Computed values

Q: What does rev-vdW-DF2 give for the PtSi(011) surface reaction cyclo[CH$_2$CHCHCHCHCHCHCH]* → cyclo[CCH$_2$CHCHCHCHCHCH]* + H* (silicon termination, unit cell with b < a < c) (remark: this method missed its lab check)?
A: The E$_{TS}$ − E$_{IS}$, with the adsorbed reactant as initial state is 1.10 eV.

Task: estimate the HSE06 on r2SCAN geometries result for an O atom (bonded to 1 In, 2 Ga and 1 Zn at 1.91 to 2.31 Å) in amorphous indium gallium zinc oxide with an atomic ratio of In:Ga:Zn = 4:2:3 (defect-free quenched configuration #3) (remark: such values missed their lab check; a learned potential made the glass; the sign means little, as η is near 1).
Answer: ¹⁷O quadrupolar coupling constant C_Q 2.23 MHz

Task: estimate the ωB97M-V/SMD//B3LYP-D4 result for the aqueous oxidation of the Si-H bond of Si(SiH3)3-H (a cluster model of silicon) by H2O2 with H3O⁺ (+3 explicit H2O, [preassociated etchant] = 1 M, one-step oxidation) (remark: this method missed its lab check; the change with temperature is unreliable; probably too high, as this functional overestimates saddles with a long O-O bond).
Answer: overall free-energy barrier ΔG‡ (80 °C, largest climb from the reactants or any earlier minimum) 150.7 kJ/mol and log10 of the reaction rate per bond in 1/s from the Eyring equation at 80 °C with the preassociated etchant complex at 1 M -9.4

Q: What does one-shot HSE06 on r2SCAN+rVV10 orbitals and geometries give for a freestanding ZrO$_2$ membrane with (011) faces and 8 cation layers, derived from the polar oIII polymorph (Pca2_1) (polar along c, 1 × (2 N in place of 3 O) on each face of the 38 Å² cell) (remark: not checked against measurements; includes the effect of the field from its faces' net charge; it may have no barrier to the lower form; only metastable)?
A: The surface excess energy per unit area, averaged over the top and bottom surfaces and referenced to the crystal and free NH$_3$ and H$_2$O at 0 K is 3.200 J/m² and the energy with respect to the bulk monoclinic (P21/c) phase and isolated NH$_3$ and H$_2$O molecules at 0 K is 1006.8 meV per cation.

Task: estimate the DD-PBE0 on HSE06 geometries result for the O-vacancy pair (O$_{\mathrm{N}}$–V$_{\mathrm{N}}$) in sinoite (N$_2$OSi$_2$) (charge +1, spin 1/2, about C1 symmetry, nucleus: N with 3 Si at 1.71 to 1.74 Å, 4.7 Å from the atom with the most spin) (remark: this charge is never the stable one).
Answer: isotropic hyperfine parameter A$_{iso}$ of ¹⁴N 14.0 MHz, ¹⁴N anisotropic hyperfine constant b (A∥ = a + 2b) 3.09 MHz, C$_Q$(¹⁴N) -1.97 MHz and spin density integrated over the atom's Voronoi cell 0.057 electrons

Q: What does transition-state theory on r2SCAN+rVV10 give for the reaction CCTBA → C12H9Co2O6* + H* (by C-H scission; CCTBA = dicobalt hexacarbonyl tert-butylacetylene) on clean (0001) facet of Ru (1.01 nm² supercell, gas pressure 10 Pa) (remark: this method missed its lab check on sticking probabilities; the adsorbed molecule has a nearly broken bond)?
A: The Arrhenius activation energy of the reaction from the adsorbed state at 250 °C is 0.17 eV, the base-10 logarithm of the Arrhenius A factor for reaction from the adsorbed precursor state in s⁻¹ at 250 °C is 13.6 and the log10 of the rate constant from the adsorbed state in s⁻¹ at 250 °C is 12.0.

Q: What does DFT-r2SCAN give for a C interstitial (C$_{\mathrm{i}}$) in cubic diamond (C) (lowest-energy configuration for each charge state)?
A: The minimum eigenvalue of the elastic dipole tensor P(q = -1), electron chemical potential at the VBM (positive for a defect that expands the host) is 13.0 eV, the middle eigenvalue of the elastic dipole tensor, charge state -1, E$_F$ at the valence band maximum (positive for lattice expansion) is 15.4 eV and the largest elastic dipole eigenvalue at charge -1, Fermi energy at the valence-band maximum (positive if the lattice expands) is 65.7 eV.

Q: What does r2SCAN + spin-orbit coupling + Boltzmann transport with a constant relaxation time give for LaMg4Cu in P-62m (r2SCAN structure) (remark: the same calculation in r2SCAN missed its lab check on Hall coefficients for a constant mean free path; so anisotropic that a polycrystal's value can lie far from the mean)?
A: The ordinary R$_H$ at 295 K (H ∥ a, low-field limit, negative if electron-like) is 2.67 ×10⁻¹⁰ m³/C, the 295 K low-field ordinary Hall coefficient (B along c, electrons negative, holes positive) is 12.6 ×10⁻¹⁰ m³/C and the low-field ordinary Hall constant at 295 K, averaged over field directions (positive if hole-like) is 5.99 ×10⁻¹⁰ m³/C.

Q: What does r2SCAN+rVV10 give for magnesium-doped HfO$_2$ in the polar Pca2_1 phase, Mg on 3.12% of cation sites with compensating V_O on 1.56% of O sites ((111)-oriented film at +2% epitaxial strain, biaxial, one Hf$_{31}$MgO$_{63}$ special quasirandom structure, uniform switching in which polar layers become spacers and vice versa) (remark: not checked against measurements; another path to the same state is lower)?
A: The barrier height for polarization switching is 64.6 meV per formula unit.

Task: estimate the r2SCAN ΔSCF on HSE06 geometries result for an O atom (bonded to 2 Si at 1.62 Å with an angle of 166°; 2.3 Å from the defect's centre; 1.8 Å into the amorphous SiO2 from the interface at the C face (000-1) of 4H-SiC) at interstitial H (charge 0; spin moment 1 μB; 0.3 Å into the amorphous SiO2 from the interface at the C face (000-1) of 4H-SiC) in a stack of SiO$_2$ on polar 4H-SiC surfaces (remark: atoms' shifts narrowly missed their lab check; one small model of the interface; the mean of any spin-split line).
Answer: ΔBE (O 1s, same atom, with defect minus without) 0.02 eV

Task: estimate the RPBE ΔSCF on r2SCAN+rVV10 geometries result for a surface Ru atom (bonded to 6 Al and 4 Ru, and to C of the adsorbate; 0.1 Å above the adsorbate-free surface's top heavy atom; one of 2 alike) beside reacted Mo(CO)6 (split into C5MoO5 (on Al and Ru) and CO (on Al and Ru)) on bare (110) face of RuAl (coverage 1.00 × 10¹⁴ cm⁻²) (remark: its lab check passed, but had no case like this; other products may be lower).
Answer: binding energy offset of the ruthenium 3d5/2 photoemission peak from the substrate's own peak 0.03 eV

Task: estimate the B2GP-PLYP-D3(BJ)//ωB97X-D3(BJ) result for gaseous CoCl2(SMe2) (name: dichloro(dimethyl sulfide)cobalt) (remark: not checked against measurements; a ground state's spin is unsure).
Answer: adiabatic IE 8.95 eV

Task: estimate the DFT-r2SCAN result for Si-doped tetragonal Hf$_{0.5}$Zr$_{0.5}$O$_2$ (P42/nmc) with 6.25% of the cation sites substituted (+2% biaxial strain relative to the polar phase's (111) plane, lowest-energy orientation for this phase, one Hf$_{15}$Zr$_{15}$Si$_2$O$_{64}$ SQS cell) (remark: not checked against measurements; the tetragonal cell is distorted, and is tetragonal only on average).
Answer: shortest lattice parameter of the pseudocubic cell 5.059 Å, intermediate pseudocubic lattice parameter 5.149 Å and length of the longest pseudocubic cell edge 5.236 Å

Task: estimate the transition-state theory on rev-vdW-DF2//r2SCAN+rVV10 result for the reaction O-[C3H9Si]* + HfCpCl3 → O-Hf(C5H5)Cl2* + [C3H9Si]Cl (HfCpCl3 = trichloro(cyclopentadienyl)hafnium) at a full inhibitor layer of (dimethylamino)trimethylsilane (bound by SiMe3(NMe2) + H* → SiC3H9* + C2H7N; 2.8 per nm²) on amorphous SiO$_2$ with 4.1 OH per 100 Å² of surface (1.45 nm² supercell, gas pressure 10 Pa) (remark: not checked against measurements; one patch of a glass that a learned potential made; the slab has a lower form; with estimated vibrations).
Answer: Arrhenius activation energy of the reaction from the adsorbed state at 250 °C 1.93 eV, log10 of the rate constant from the adsorbed state in s⁻¹ at 250 °C -7.2, log10 k$_r$ (reverse reaction, k$_r$ in s⁻¹) at 250 °C 1.5 and log10 γ (γ = reaction probability per collision) at 250 °C -21.4

Task: estimate the DFT (LDA) result for charge-compensated Mg-doped tetragonal ZrO$_2$ (P42/nmc) with Mg on 3.12% of cation sites and vacancies on 1.56% of O sites (-3% biaxial strain relative to the polar phase's (001) plane, lowest-energy orientation for this phase, one Zr$_{31}$MgO$_{63}$ SQS cell) (remark: not checked against measurements).
Answer: average high-frequency dielectric constant ε$_∞$ 5.51

Task: estimate the ωB97M-V/SMD//B3LYP-D4 with no outer waters result for the aqueous conversion of [Ru(C6H5O2)(H2O)4]²⁺ (octahedral, doublet, ligand bound by 1 phenolic O and 1 phenolic OH, protonated at coordinated phenolic O) to [Ru(C6H6O2)(OH)(H2O)4]²⁺ (octahedral, doublet, ligand bound by 1 phenolic OH, protonated at coordinated phenolic O and phenolic O) (balanced by liquid water; ligand, in any protonation state: catecholate) (remark: not checked against measurements).
Answer: standard Gibbs free energy change at 25 °C 38.8 kJ/mol